amorphous SiO2 with 4.1 OH per nm², inhibitor layer of (dimethylamino)dimethyl(octyl)silane (bound by SiMe2(nOct)(NMe2) + H* → SiC10H23* + C2H7N), 1.45 nm² cell by ωB97M-V//r²SCAN+rVV10 (remark: r2SCAN+rVV10 missed its lab check on layers' densities and losses; one patch of a glass that a learned potential made; the slab has a lower form) => saturation coverage (until sites run out or further molecules gain over 0.6 eV less than the first) 2.8 molecules per nm²